Calculated properties

MnVBi2 in P-3m1
functional: PBEsol
calculated band gap Eg: 0.00 eV

NbMoS₄ in P6̄m2
functional: LDA
remark: doubtful: it includes the strain energy of another functional's geometry
E_f: -1.16 eV atom⁻¹